{"formula": "Li₂BrI", "sg": "No. 123", "xc": "PET-OMat-S (machine-learned potential)", "B_0 [GPa]": 21}
{"formula": "Cd₃Ag₂Au₄", "sg": "No. 12", "case": "-2.4% biaxial strain in the (010) plane, other dimensions held", "xc": "HSE12s", "electronic DOS in a window of about ±0.2 eV centered on the Fermi energy [states/eV per atom]": 0.243, "energy relative to the unstrained structure [meV per atom]": 16.88, "half-trace of the in-plane stress tensor (compression negative) [GPa]": -6.585}
{"formula": "C₄H₅AsO₄S", "sg": "No. 2", "xc": "GW (G0W0 from r2SCAN)", "calculated band-gap energy [eV]": 4.87}
{"formula": "SnSr₃S", "sg": "No. 221", "xc": "HSE06", "atomic volume [Å3/atom]": 35.9}
{"formula": "SrGe₂Te₃", "sg": "No. 71", "xc": "r²SCAN", "E_f [eV atom⁻¹]": -0.58}
{"formula": "Sn₄CaSrO₁₀", "sg": "No. 1", "xc": "rigid-ion Morse (force field)", "B_0 [GPa]": 137}
{"formula": "IrY₆TeSe", "sg": "No. 190", "xc": "PET-MAD-S 1.6 (machine-learned potential)", "E_f [eV atom⁻¹]": -1.00}
{"formula": "C₁₂H₁₆CdN₂S₈", "sg": "No. 12", "xc": "rVV10", "remark": "doubtful", "harmonic mean of the directional hole effective masses [mₑ]": 2.501}
{"formula": "Sn₃Ge₁₂C", "sg": "No. 156", "xc": "HSE06", "calculated band-gap energy [eV]": 0.00}
{"formula": "AgPd₂Hg", "sg": "No. 225", "xc": "AM05", "calculated band-gap energy [eV]": 0.00}
{"formula": "Nb₃ZrSi₂", "sg": "No. 42", "case": "+2% biaxial strain in the (010) plane", "xc": "r²SCAN", "lattice parameter a [angstrom]": 5.258, "b lattice parameter [angstrom]": 8.853, "lattice constant c [angstrom]": 8.968, "density [g/cm^3]": 6.780, "average distance from each atom to its closest neighbor [angstrom]": 2.675, "shortest Nb–neighbor distance in the first coordination shell [angstrom]": 2.672}
{"formula": "GaCoF6", "sg": "R-3", "case": "at 10 GPa", "xc": "r²SCAN", "lattice parameter a [angstrom]": 4.606, "lattice constant c [angstrom]": 13.10, "density [g/cm^3]": 5.021, "shortest Co–neighbor distance in the first coordination shell [angstrom]": 1.885, "maximum first-shell bond length around cobalt [angstrom]": 1.885, "dilatation ΔV/V [%]": -13.23}